DFT results

lanthanum cobalt telluride La6Co3Te [#11] / r²SCAN / mean Bader charge (La) 1.02 e / mean Bader charge (Co) -1.59 e / mean Bader charge (Te) -1.36 e
cesium sodium bismuth bromide CsNa2BiBr6 [#146] / r2SCAN+rVV10 / calculated band gap 3.9 eV
Ba2PbAmO6 [P-1] / r²SCAN / mean Bader charge (Ba) 1.59 e / mean Bader charge (Pb) 2.08 e / mean Bader charge (Am) 2.29 e / mean Bader charge (O) -1.26 e
intermetallic BaIn2Sn9 [#166] / r²SCAN / interband ε2 (3 eV) 13 / interband ε2 (5 eV) 2.6
La4Sb3O4 [Amm2] / r²SCAN / nearest neighbours (La–O) 2.37 Å / nearest neighbours (Sb–Sb) 2.81 Å
barium indium fluoride BaInF5 [#14] / r²SCAN / mean Bader basin volume (Ba) 23.8 Å³ / mean Bader basin volume (In) 11.4 Å³ / mean Bader basin volume (F) 15.6 Å³
strontium uranium neptunium sulfide Sr2UNpS6 [#14] / r2SCAN+rVV10 / other spins edge below the valence band top 1.47 eV / other spins edge above the conduction band bottom 1.01 eV
Ba2LaCu2NbO8 [#140] / r²SCAN / hole mass (in the ab plane) 0.43 m_e
silver gold germanide Ag2Au9Ge [#123] / r²SCAN / interband ε2 (0.5 eV) 160 / interband ε2 (0.75 eV) 76 / interband ε2 (1 eV) 40 / interband ε2 (1.25 eV) 23 / interband ε2 (1.5 eV) 16 / interband ε2 (2 eV) 11
ScNbCoRu [F-43m] / r²SCAN / site moments (Sc) -0.10 μB / site moments (Nb) -0.09 μB / site moments (Co) 1.47 μB / site moments (Ru) 0.13 μB
PBr3 [#62] / r2SCAN+rVV10 / electron mass (along c) 1.1 m_e / electron mass (along b) 1.3 m_e / electron mass (along a) 3.4 m_e
ytterbium yttrium chloride YbYCl6 [#5] / r2SCAN+rVV10 / field gradient Vzz (Y) 2.31 ×10²¹ V/m² / field gradient's asymmetry (Y) 0.22